DFT results

## (100) Ba4SbI5 surface (No. 12), 10.1 Å thin film
optPBE-vdW results
electron affinity: 2.76 eV

## Cu2HgSiSe4 (No. 31), W-on-Hg substitution (W_Hg), on 1 of 4 sublattice sites
PBEsol results
remark: doubtful: the moment doesn't fit the electron count, so bands are partly filled on this k-mesh
net spin moment of the cell: 1.887 μB
largest spin moment on one atom: 0.851 μB

## c-Zr3N4, Li-on-Zr substitution (Li_Zr), on 1 of 12 sublattice sites
HSE06 results
remark: doubtful
calculated widest gap near the Fermi level: 1.724 eV
net spin moment of the cell: 0.250 μB
largest spin moment on one atom: 0.032 μB
observed: undoped Zr3N4 (cubic Th3P4 type, I-43d): band gap 1.6 eV (direct; spectroscopy combined with theory, soft X-ray spectroscopy)

## Mg4Pd9AuP4 (No. 8), closely spaced dopants
r2SCAN results
density of states within about 0.4 eV of the Fermi level: 0.236 states/eV per atom

## (10-10) Y3Ag3Si2Ge surface (No. 189), 6.0 Å thin film
HSE06 results
work function: 2.99 eV

## Ba5As2 (No. 2)
vdW-DF3-opt2 results
density of states within about 0.4 eV of the Fermi level: 0.982 states/eV per atom

## (110) V2NbTa2C5 surface (No. 139), 4.3 Å thin film
PBEsol results
density of states within about 0.2 eV of the Fermi level: 0.439 states/eV per atom

## InCr3VTe8 (R3m), neutral Te vacancy (next to 3 Cr and 1 In), 26-atom cell
r²SCAN+rVV10 results
density of states within about 0.4 eV of the Fermi level: 0.379 states/eV per atom
spin polarisation near the Fermi level: 70.24 %
net spin moment of the cell: 20.07 μB
largest spin moment on one atom: 3.402 μB

## InAl3As2Sb2 (P3m1), (11-20) surface, 4.2 Å film
HSE03 results
remark: doubtful: it includes the strain energy of another functional's geometry
surface energy: 0.41 J/m2

## Ni4ZnO5, thin film exposing the (001) face, ~7 Å thick ({110} of the parent cubic lattice)
PBEsol+U results
remark: not the ground state
density of states within about 0.2 eV of the Fermi level: 0.110 states/eV per atom
spin polarisation near the Fermi level: -25.62 %
largest spin moment on one atom: 1.737 μB

## (110) Sc3Ir2Cu surface (No. 123), 6.7 Å thin film
r²SCAN+D3(BJ)+SOC results
remark: doubtful: it includes the strain energy of another functional's geometry
surface energy: 2.07 J/m2

## (100) Cs2Tl3Cl5 surface (No. 12), 13.3 Å thin film
HISS results
ionization energy: 6.13 eV